Calculated properties

With r²SCAN, we obtain for the (100) face of tetragonal Ga1 In2 P3 (space group I4̄m2) a specific surface energy of 0.75 J m-2.
With r2SCAN+rVV10, we obtain for the (001) face of tetragonal Ca3 Mg1 Se4 (space group P4/mmm) a specific surface energy of 0.54 J m-2.
With r²SCAN, we obtain for the (011) surface of CuAlTeS (space group I212121) a specific surface energy of 0.42 J m-2.
Calculations on the (201) face of monoclinic Hf6 In1 N3 (space group P2₁/m) with r²SCAN yield a specific surface energy of 1.65 J m-2.
Calculations on the (001) face of orthorhombic Au3 Hf1 (space group Pmmn) with r²SCAN yield a specific surface energy of 1.39 J m-2.
Calculations on the (310) face of tetragonal Ca1 Ga2 Te4 (space group I422) with r2SCAN+rVV10 yield a specific surface energy of 0.45 J m-2.
Calculations on the (011) face of orthorhombic N1 Ti3 Zn1 (space group Cmcm) with r²SCAN yield a specific surface energy of 2.11 J m-2.
Calculations on the (101̄1) face of AlB2-type scandium diboride (space group P6/mmm) with r²SCAN yield a specific surface energy of 2.45 J m-2.
Calculations on the (111) face of monoclinic Lu2 O7 Zr2 (space group C2/m) with r2SCAN+rVV10 yield a specific surface energy of 1.16 J m-2.
Calculations on the (100) face of orthorhombic Ce1 Hf2 N4 (space group Pnma) with r2SCAN+rVV10 yield a specific surface energy of 1.84 J m-2.
Calculations on the (111) face of fcc rubidium with r2SCAN+rVV10 yield a specific surface energy of 0.11 J m-2.
Calculations on the (111̄) face of monoclinic potassium molybdate (K₂MoO₄) (space group C2/m) with r²SCAN yield a specific surface energy of 0.28 J m-2.
Calculations on the (111) face of tetragonal Ge1 Ni1 Pd1 (space group P4/nmm) (non-spin-polarized) with r²SCAN yield a specific surface energy of 1.37 J m-2.
Calculations on the (170) face of orthorhombic In3 Pd2 Y3 (space group Cmcm) with r²SCAN yield a specific surface energy of 1.01 J m-2.
Calculations on the (401) surface of BaAuGa (space group P213) with r2SCAN+rVV10 yield a specific surface energy of 0.94 J m-2.
With r²SCAN, we obtain for the (105) surface of MnCoAl (space group I4mm) a specific surface energy of 2.02 J m-2.
With r2SCAN+rVV10, we obtain for the (111̄) face of monoclinic Ag2 Hg1 S3 Se1 Si1 (space group Cm) (remark: perhaps lowered by a distortion) a specific surface energy of 0.46 J m-2.
Calculations on the (311) face of cubic double perovskite Sr₂AlSbO₆ with r2SCAN+rVV10 yield a specific surface energy of 1.74 J m-2.
With r2SCAN+rVV10, we obtain for the (111̄) face of monoclinic Cu2 Ga2 Se3 Te1 (space group C2) a specific surface energy of 0.53 J m-2.
Calculations on the (001) face of tetragonal Pd6 Sc1 Sn1 (space group P4/mmm) with r²SCAN yield a specific surface energy of 1.67 J m-2.
With r²SCAN, we obtain for the (100) face of cubic Ag4 Cd1 Tb1 (space group F4̄3m) a specific surface energy of 1.08 J m-2.
With r2SCAN+rVV10, we obtain for the (100) face of tetragonal Al1 Rb1 Te2 (space group I4/mcm) a specific surface energy of 0.31 J m-2.
Calculations on the (0001) surface of Ca2Bi2Se5 (space group P-3m1) with r2SCAN+rVV10 yield a specific surface energy of 0.14 J m-2.
Calculations on the (010) face of orthorhombic As1 Cs1 O6 Te1 (space group Imma) with r²SCAN (remark: may be polar) yield a specific surface energy of 0.89 J m-2.